1. ZrSiO4 (I41/amd), N on O's site next to P on Si's site, charge -2, Cs symmetry: HSE06 at r²SCAN's lattice phosphorus–nitrogen bond distance in the defect center 1.570 Å